Formula, Space group, Theory, Largest principal Born effective charge of V [e], Refractive index for light polarised along the slowest principal axis
V2O5, "C2, no. 5", derived from perturbation theory for the dielectric response (r2SCAN), 9.76, 2.69